harmonic transition-state theory on optB88-vdW//rev-vdW-DF2 run on reaction MoO2Br2* + B* → MoO2Br* + BBr* on the Mo(321) surface (remark: the same calculation in rev-vdW-DF2 missed its lab check on barriers; the saddle has no imaginary mode on a rigid slab; close to its periodic image, so may depend on the cell's size; the barrier may be too low, as DFT didn't follow the whole path) finished: log₁₀(k_1/s⁻¹), forward step, per site with θ = 1 for each adsorbed reactant, T = 200 °C = -2.9, log₁₀(k_1/s⁻¹), forward step, per site with θ = 1 for each adsorbed reactant, T = 300 °C = -0.2, log₁₀(k_1/s⁻¹), forward step, per site with θ = 1 for each adsorbed reactant, T = 400 °C = 1.7, log10 of the reverse reaction rate per site in s⁻¹ at unit coverages and 300 °C = 3.1
harmonic transition-state theory on r2SCAN+rVV10//rev-vdW-DF2 run on Ti(HF)(NH)F2* → Ti(NH)F2* + HF* on N/Ti-terminated TiN(100) (remark: the same calculation in rev-vdW-DF2 missed its lab check on barriers; freeing the products takes more than this barrier; no saddle, as the path falls straight to the products; a reactant or product has no intact minimum) finished: base-10 logarithm of the forward reaction rate constant in s⁻¹ at 200 °C = 10.6, base-10 logarithm of the forward reaction rate constant in s⁻¹ at 300 °C = 11.1, base-10 logarithm of the forward reaction rate constant in s⁻¹ at 400 °C = 11.4